A neutral V_Ti center in Ir4TiSc3 in P4/mmm (supercell of 32 atoms) was studied in DFT (r2SCAN), where its density of states within about 0.4 eV of the Fermi level equals 0.324 states/eV per atom.
Within DFT (PBEsol), the RhTi7(100) surface in Immm (thickness t = 7.7 Å) is found to have a work function of 3.53 eV.
Within DFT (PBEsol), a neutral H_i center in barium nitride hydride in R3m (supercell of 28 atoms) (remark: doubtful) is found to have a net spin moment of the cell of 0.273 μB and a largest spin moment on one atom of 0.004 μB.
Within vdW-DF2, the AlAu2Ca(100) surface in Pnma (thickness t = 3.7 Å) is found to have a work function of 4.04 eV.
Within optB88-vdW, the PdVNb6(100) surface in I4/mmm (thickness t = 6.9 Å) is found to have a work function of 4.63 eV.
the Ag4LaBa3(110) surface in P4/mmm (thickness t = 11.1 Å) was studied in optB88-vdW, where its work function equals 1.49 eV.
the Zn2Ni6Pt(100) surface in C2/m (thickness t = 3.8 Å) was studied in DFT (r2SCAN), where its work function equals 4.20 eV.
Within HISS, the AlAu2(010) surface in Cmc21 (thickness t = 13.3 Å) is found to have a theoretical band gap of 0.00 eV. When bulk AlAu2 (phase not stated) is measured, the band gap is 0 eV (metallic, no gap).
Within PET-MAD-S 1.6 (machine-learned potential), ZnPt2ScSr in I-4m2 is found to have a bulk modulus of 83 GPa.
Within DFT (PBEsol), MoW2Nb2 in Fmm2 is found to have an elastic Debye temperature of 368.3 K.
Within DFT-LDA, SnHfGe2O8 in Cmmm is found to have a hole mass (harmonic mean over directions) of 1.502 m_e.
Within PET-OMat-S (machine-learned potential), InGaAl2S6 in R3 is found to have a transverse speed of sound in a polycrystal of 3.116 km/s and an elastic Debye temperature of 388.6 K.
A Ge_Ga center in Ga2Pt9Cr in P4/mmm (substitution level 1/8) was studied in DFT (r2SCAN), where its density of states within about 0.4 eV of the Fermi level equals 0.740 states/eV per atom, its spin polarisation near the Fermi level equals 27.81 %, its net spin moment of the cell equals 11.74 μB and its largest spin moment on one atom equals 3.219 μB.
Within hybrid DFT (HSE06), the KHBr2(11-20) surface in P63/mmc (thickness t = 12.8 Å) is found to have an electron affinity of 1.59 eV.
aluminum vanadate in Cmcm was studied in DFT (r2SCAN), where its density equals 3.647 g/cm³, its mean distance to the nearest neighbour equals 1.739 Å, its lattice constant a equals 5.498 Å, its lattice constant b equals 8.070 Å, its lattice constant c equals 5.825 Å and its mean distance from Al to its 6 nearest neighbours equals 1.914 Å.
Within DFT (r2SCAN), a neutral O_i center in Tl3Lu5 in P63/mcm (supercell of 32 atoms) is found to have a density of states within about 0.4 eV of the Fermi level of 0.738 states/eV per atom.
Within sX-LDA, the AuCu3-type Tl3Y(111) surface in Pm-3m (thickness t = 5.4 Å) is found to have a theoretical band gap of 0.00 eV. In experiments on bulk Tl3Y (L1_2, Pm-3m), the band gap is 0 eV (a metal, no gap).
Within r2SCAN+SOC, the PdIrRu(11-20) surface in P3m1 (thickness t = 4.1 Å) is found to have a work function of 4.63 eV.
Within DFT (r2SCAN), a neutral Sr_Mg center in Sn2Ag2Mg2Sr in R-3m (relative to the pure elements, supercell of 28 atoms) (remark: doubtful: this method may have relaxed the cell to another structure than the given one) is found to have a defect formation energy of 0.38 eV.
A neutral V_N center (site 2 of 4) in ordered In0.5Ga2.5N2As in Cm (supercell of 36 atoms) was studied in DFT (r2SCAN), where its density of states within about 0.4 eV of the Fermi level equals 0.113 states/eV per atom.
A neutral V_Ti center (next to 6 Se) in ordered Hf0.6Ti0.4Se1.8Te0.2 in P3m1 (supercell of 45 atoms) was studied in r2SCAN+D3(BJ), where its density of states within about 0.4 eV of the Fermi level equals 0.211 states/eV per atom.
Within hybrid DFT (HSE06), Sn substituting for Bi in FeBi2HfO6 in P21/c (1 in 8) is found to have a net spin moment of the cell of 17 μB and a largest spin moment on one atom of 4.190 μB.
RuCo2PtAl4 in P4/mmm was studied in hybrid DFT (HSE06), where its theoretical band gap equals 0.00 eV.
Within DFT (r2SCAN), the AlPt6Ba2P(11-20) surface in R-3m (thickness t = 13.1 Å) is found to have a surface energy of 1.08 J/m2.